First-principles data

Formula & Space group & Case & Functional & Volume [Å^3/atom] \\
\hline
tetragonal Hf$_{3}$ZrO$_{8}$ & P$\bar{4}$2m & (001) plane strained biaxially by +2% & GGA-PBE & 11.6 \\
cubic Ti$_{3}$NbC$_{4}$ & P$\bar{4}$3m & - & DFT-LDA & 12.8 \\